Calculated properties

When an O atom (bonded to 3 Ga; 3.35 Å from the defect) at interstitial H (charge -1; as H on metal; nearest metals Zn at 1.6 Å, Ga at 1.8 Å, Ga at 2.6 Å, Ga at 3.2 Å and In at 3.2 Å) in amorphous InGaZnO_x (In/Ga/Zn molar ratio 1/2/1) is calculated with r²SCAN (remark: not checked against measurements; a learned potential made the glass; usually not the lowest form at this charge; includes a lasting rearrangement of the glass; without the cell's charged background, about 0.2 eV higher per unit of positive charge; with the core hole its sign may differ), the O 1s BE shift (initial state only) vs. mean O BE of the defect-free film is 0.02 eV and the O 1s BE shift (initial state only, same atom, defective minus pristine) is -0.22 eV.

We ran rev-vdW-DF2 on the elementary step Ru(cymene)(chd)(ads) → Ru(cyclo[C(CH(CH₂)(CH₃))CHCHC(CH₃)CHCH])(chd)(ads) + H(ads) on Ru(10-15) at a NH precoverage of 5.9 nm⁻² (1.69 nm² cell, chd: 1,3-cyclohexadiene, cymene: p-cymene) (remark: this method missed its lab check on clean surfaces' barriers; the layer rearranges into a higher form than its reference, and a lower one may exist; the search may have missed a lower arrangement of the layer; a lower path, on which other bonds change too, may exist) and found that its apparent activation barrier, referenced to the gas-phase reactant is -1.41 eV and its ΔEa,app (covered − clean), with gas-phase reference states is 3.56 eV.

We ran r²SCAN on an O atom (bonded to 2 Ga and 2 Zn; 3.02 Å from the defect) at an O vacancy (charge +2; the missing O was bonded to 4 Zn; nearest metals Zn at 2.3 Å, Zn at 2.5 Å, Zn at 2.7 Å, Zn at 2.7 Å and Ga at 3.3 Å) in Ga-Zn-O in the amorphous phase (Ga:Zn at. ratio 1:1) (remark: such values missed their lab check; a learned potential made the glass) and found that its ¹⁷O C_Q is 2.64 MHz and its asymmetry ηQ of the quadrupole coupling tensor is 0.45.

When the Si(Ga)–V(Ga) pair in wurtzite GaN (P6₃mc) (total spin moment of 2 μB in the 0 charge state and 1 μB in the -1 charge state) is calculated with DD-r²SCAN (remark: the spin is unsure; such values missed their lab check), the luminescence band width at 0 K for capture of an electron by the defect with charge 0 is 0.40 eV and the full width at half maximum of the emission band at 0 K for hole capture at charge -1 is 0.35 eV.

When the gas-phase proton-transfer reaction SiH₂Cl₂ + HBr → SiHBrCl₂ + H₂ is calculated with r²SCAN-D4//ωB97X-D3(BJ), the ΔHr(T = 298 K) is -80.9 kJ/mol.

When the Pt(111)/w-Al₀.₆₇Sc₀.₃₃N(0001)/Pt(111) capacitor in short circuit (8 cation planes thick, ordered alloy with zigzag chains of the rarer cation, fcc Pt strained to fit the film, abrupt single-domain model, with Ti in place of the metal of the electrode's first plane at its top interface) is calculated with spin-polarized r²SCAN+rVV10 on geometries relaxed without spin (remark: not checked against measurements; an electrode reconstructed), the energy asymmetry between the polar states, E(Pup) − E(P_down) is 2.85 J/m^2.

We ran optB88-vdW//rev-vdW-DF2 on the dissociation of adsorbed CH₃N(C)CHCH(O)N(CH₂)CH₃ into adsorbed CH₃N(C)CHCH(O)N(CH)CH₃ and H on Co(0001) (remark: the same calculation in rev-vdW-DF2 missed its lab check) and found that its reaction barrier measured from the adsorbed reactant is 0.76 eV.

We ran r²SCAN+rVV10 on an isolated slab with 6 metal-atom layers built from bulk ferroelectric Pca21 Hf₀.₅Zr₀.₅O₂ in the (001) orientation (c polar axis, Hf and Zr ordered in alternate planes, 1×2 lateral cell, 2 pairs of OH⁻ (positive face) and H⁺ (negative face), 2 Ga at Hf sites plus 1 O vacancy per 53 Å² cell, dopants in the surface cation layer of the positive face) (remark: not checked against measurements; sensitive to the arrangement of H) and found that its vacuum-level offset of the doped film minus that of the undoped film (positively polarized surface relative to negatively polarized surface) is 0.10 eV.

We ran rev-vdW-DF2 on Co(CH₃N(CH₂)CH₂CH₂N(CH₃)CH₃) on the Co/Si-terminated CoSi₂(110) surface and found that its sum of net atomic Bader charges over the adsorbate is -0.48 e, its work function change upon adsorption at one adsorbate per 1.21 nm² is -1.54 eV and its highest unscaled harmonic adsorbate frequency ω_max is 3037 cm^-1.

We ran r²SCAN on Ir on Ga's site in GaAl3P4 (P-43m) (an ordered alloy) and found that its QTAIM charge of the Ir atom with the defect in the +2 charge state is -0.13 e, its QTAIM charge of the Ir atom with the defect in the +1 charge state is -0.12 e and its QTAIM charge of the Ir atom with the defect in the -1 charge state is -0.17 e.

When an O atom (of a hydroxyl; neighbours In at 2.10 Å (which has 6 O), In at 2.27 Å (6 O), In at 2.48 Å (7 O); H at 0.973 Å; 0.97 Å from the defect) at interstitial H (charge +1; as a hydroxyl; nearest metals In at 2.4 Å, In at 2.4 Å, In at 2.5 Å, In at 2.7 Å and In at 3.5 Å) in amorphous In₂O₃ is calculated with r²SCAN with a full core hole (remark: such values missed their lab check; a learned potential made the glass; the structure isn't a minimum in HSE06), the O K-edge absorption onset shift relative to the same atom without the defect is 2.05 eV and the O K-edge absorption centroid shift relative to the same atom without the defect is 0.86 eV.

We ran optB88-vdW//rev-vdW-DF2 on the reaction CH3C(CH)O* → CH3CCH* + O* on Ir(100) (remark: not checked against measurements) and found that its reaction energy at infinite separation of the adsorbed species is -0.35 eV.